Y6BS5 (C2/m), (100) surface, 9.4 Å film; HISS; calculated band gap: 0.00 eV
MgCoAs (Pnma), (010) surface plane, thickness t = 9.8 Å; r2SCAN; calculated band gap: 0.00 eV
Hf4TiW (Amm2); HSE06; calculated band gap: 0.00 eV
HfWO₄ (I4₁md), (110) surface plane, thickness t = 9.6 Å; HSE06; calculated band gap: 0.33 eV
Y₃Ni₂Si₂ (Immm), (100) surface plane, thickness t = 10.0 Å; r2SCAN; calculated band gap: 0.00 eV
Ag2TeI4 (I4/m), (100) surface, 12.0 Å film; WC; calculated band gap: 0.76 eV
ordered Cs₀.₇₅Rb₀.₂₅F₂ (Immm); HISS+SOC; calculated band gap: 0.00 eV
Pt3B2 (R-3c), (10-10) surface, 3.4 Å film; HSE06; calculated band gap: 0.00 eV
BaIrO2 (Cmcm); HISS; calculated band gap: 0.00 eV
niobium subcarbide (Pnma), (010) surface plane, thickness t = 7.7 Å; HSE06; calculated band gap: 0.00 eV [experiment: bulk NbC0.5 (alloy, orthorhombic): band gap 0 eV (a metal, no gap)]
MgSc₂Fe (P4/mmm), (110) surface plane, thickness t = 6.6 Å; PBEsol; calculated band gap: 0.00 eV
TiSnPtS₆ (R3), isolated sheet, 1-layer-thick film; HSE06+D3 (remark: doubtful); calculated band gap: 1.76 eV
discandium carbide (P3̄m1), (112̄0) surface plane, thickness t = 11.5 Å; SOGGA; calculated band gap: 0.00 eV
Au2Cu3Al2 (C2/m), (001) surface, 12.6 Å film; HSE06; calculated band gap: 0.00 eV
Zr₃IrRh₂Zn₃ (P6̄2m), (101̄0) surface plane, thickness t = 6.3 Å; HSE06; calculated band gap: 0.00 eV
Ag₆SiSO₈ (I4₁/amd); PBEsol; calculated band gap: 0.00 eV
IrAuSn4 (P4/mmm), (101) surface, 15.0 Å film; HISS; calculated band gap: 0.00 eV
Co₄Ni (Immm), (001) surface plane, thickness t = 18.3 Å; HSE06; calculated band gap: 0.00 eV
Pt₂PdTe₆, slab model of the (112̄0) surface, t_film ≈ 10 Å, surface ∥ parent {10-10}_hex, S replacing the outermost Te; HSE06; calculated band gap: 0.00 eV
Ni2Si (Fm-3m), (111) surface, 12.1 Å film; HSE06; calculated band gap: 0.00 eV [experiment: bulk Ni2Si (Pnma): band gap 0 eV (metallic, no gap)]
Si₂Ge₃C₃ (Cm); HSE06; calculated band gap: 1.15 eV
KAgReBr₃Cl₃ (P1); r²SCANh (remark: doubtful); calculated band gap: 2.29 eV
Ti₄NbGa₃ (I4/mcm), (101) surface plane, thickness t = 4.5 Å; PBEsol; calculated band gap: 0.00 eV
MoCrP₄ (Cm); HSE06; calculated band gap: 0.00 eV
K6ZnCdH10 (I-42m); PBEsol; calculated band gap: 3.43 eV
sodium zirconium chloride (R3̄), isolated sheet, N = 2 layers; r²SCAN+D3(BJ)-ATM; calculated band gap: 4.24 eV
K₂NaRhF₆ (Fm3̄m), (110) surface plane, thickness t = 11.8 Å; HISS; calculated band gap: 5.39 eV
Pt₂Ni₈Ga (C2/m); PBEsol; calculated band gap: 0.00 eV
TlInSe, slab model of the (100) surface, thickness: approx. 11 Å, indexing: ordered cell, substitution: K for outermost Tl; r2SCAN; calculated band gap: 0.47 eV
Rb2HOCl (P21/m), (010) surface, 8.8 Å film; HSE06; calculated band gap: 4.66 eV
YFe4Ge2 (P42/mnm), (100) surface, 3.6 Å film; PBEsol; calculated band gap: 0.00 eV
IrAsTe (P2₁3), (001) surface plane, thickness t = 12.3 Å; HSE06; calculated band gap: 0.85 eV